At the r²SCAN level, V2FeRh (P4/mmm, no. 123) shows a spectral extent of optical hyperbolicity of 0.00 eV and an absorptive part ε_2 of the interband dielectric function averaged from 800 to 2500 nm of 44.

At the r²SCAN level, Fe5Zn4 (I4/mmm, no. 139) shows a spectral extent of optical hyperbolicity of 0.00 eV and an absorptive part ε_2 of the interband dielectric function averaged from 800 to 2500 nm of 36.

At the r²SCAN level, La3Ag2Ga (P4/mmm, no. 123) shows a spectral extent of optical hyperbolicity of 0.00 eV and an absorptive part ε_2 of the interband dielectric function averaged from 800 to 2500 nm of 38.

According to r2SCAN+rVV10, Sr3AgGa (Cmcm, no. 63) has a spectral extent of optical hyperbolicity of 0.00 eV and an absorptive part ε_2 of the interband dielectric function averaged from 800 to 2500 nm of 27.

According to r²SCAN, Ca3Mg5Ag (P-62m) has a spectral extent of optical hyperbolicity of 0.00 eV and an absorptive part ε_2 of the interband dielectric function averaged from 800 to 2500 nm of 23.

At the r²SCAN level, Sr3MgIr8 (R3m) shows a spectral extent of optical hyperbolicity of 0.00 eV and an absorptive part ε_2 of the interband dielectric function averaged from 800 to 2500 nm of 56.

According to r²SCAN, La4MgZn2Ga (R-3m, no. 166) has a spectral extent of optical hyperbolicity of 0.00 eV and an absorptive part ε_2 of the interband dielectric function averaged from 800 to 2500 nm of 30.

At the r²SCAN level, Mg2Ag7Sn2 (C2/m) shows a spectral extent of optical hyperbolicity of 0.00 eV and an absorptive part ε_2 of the interband dielectric function averaged from 800 to 2500 nm of 39.

At the r²SCAN level, La2PtZn5 (Cmcm, no. 63) shows a spectral extent of optical hyperbolicity of 0.00 eV and an absorptive part ε_2 of the interband dielectric function averaged from 800 to 2500 nm of 57.

At the r²SCAN level, Mg4Rh2GaSi (P-6m2, no. 187) shows a spectral extent of optical hyperbolicity of 0.12 eV and an absorptive part ε_2 of the interband dielectric function averaged from 800 to 2500 nm of 16.

According to r²SCAN, InTa3S6 (P63/mcm) has a spectral extent of optical hyperbolicity of 0.30 eV and an absorptive part ε_2 of the interband dielectric function averaged from 800 to 2500 nm of 2.5.

At the r²SCAN level, Cu2Au2Zn7 (C2/m, no. 12) shows a spectral extent of optical hyperbolicity of 0.00 eV and an absorptive part ε_2 of the interband dielectric function averaged from 800 to 2500 nm of 37.

At the r²SCAN level, Ag2Ga2Bi (P4/mbm, no. 127) shows a spectral extent of optical hyperbolicity of 0.00 eV and an absorptive part ε_2 of the interband dielectric function averaged from 800 to 2500 nm of 79.

At the r²SCAN level, AgInGa4 (C2/m, no. 12) shows a spectral extent of optical hyperbolicity of 0.00 eV and an absorptive part ε_2 of the interband dielectric function averaged from 800 to 2500 nm of 102.

According to r²SCAN, Ag3Au2Zn9 (C2/m, no. 12) has a spectral extent of optical hyperbolicity of 0.00 eV and an absorptive part ε_2 of the interband dielectric function averaged from 800 to 2500 nm of 55.

According to r²SCAN, Ni5Si2 (Cccm, no. 66) has a spectral extent of optical hyperbolicity of 0.00 eV and an absorptive part ε_2 of the interband dielectric function averaged from 800 to 2500 nm of 48.